Within ωB97X-D3(BJ), gaseous WCl5(OH2)⁺ (singlet, cation of: aquapentachlorotungsten) (remark: a structure keeps a stray imaginary mode) is found to have a largest ∠Cl–W–O of 180 deg. Within ωB97X-D3(BJ), gaseous WCl5(OMe2) (name: pentachloro(dimethyl ether)tungsten) is found to have a largest ∠Cl–W–O of 179 deg.